Simulation summary

With DFT (r2SCAN), we obtain for substitutional W on the Sc sublattice at the Σ3 (112)/[1-10] STGB in L1_2 Al3Sc (Sc substitutional site, 0.9 Å off the boundary plane, 1 solute/1.64 nm²) (remark: not checked against measurements) a segregation energy from a substitutional site in bulk Al3Sc (negative if bound) of -0.54 eV.